Mo2C in Pbcn, #60, In_Mo center, chemical potentials bounded by the elemental phases or spontaneous vacancy formation, competing compounds not considered by optB86b-vdW on r2SCAN geometries (remark: not checked against measurements) => solution energy of In under Mo-rich conditions, relative to bulk In 2.80 eV, solution energy of In under C-rich conditions, relative to bulk In 2.52 eV
HfC in Fm-3m, #225, Re_Hf center, chemical potentials bounded by the elemental phases or spontaneous vacancy formation, competing compounds not considered by PBEsol on r2SCAN geometries (remark: not checked against measurements) => solution energy of Re under Hf-rich conditions, relative to bulk Re 2.23 eV, solution energy of Re under C-rich conditions, relative to bulk Re 1.01 eV
Ru2Al3 in I4/mmm, #139, Pt_Al center, most favorable crystallographically distinct site by optB86b-vdW on r2SCAN geometries (remark: not checked against measurements) => Pt impurity formation energy, referenced to bulk Pt and bulk Al 1.36 eV
RuAl in Pm-3m, #221, Cr_Al center by PBEsol on r2SCAN geometries (remark: not checked against measurements) => Cr impurity formation energy, referenced to bulk Cr and bulk Al 1.22 eV